* methylated amorphous SiO$_{2}$ as a model for SiOCH, with 2.8 Si–CH$_{3}$ nm⁻² and 1.4 OH nm⁻², reaction Co(CO)3(NO) → Co(CO)2(NO)* + CO, A = 1.45 nm², P = 10 Pa: transition-state theory on r²SCAN+rVV10 (remark: this method missed its lab check on sticking probabilities; one patch of a glass that a learned potential made; the slab may have a lower form) k$_{B}$ T² d ln k/dT for the reaction from the adsorbed state at 250 °C 1.51 eV, log10 of the forward prefactor in s⁻¹ at 250 °C, with the adsorbed state as the initial state 13.4, lg(k/s⁻¹) for the reaction starting from the adsorbed state, 250 °C -1.1, decadic logarithm of the reverse reaction rate constant, k in s⁻¹, at 250 °C 9.4, log10 of the reaction probability per impingement at T = 250 °C -14.1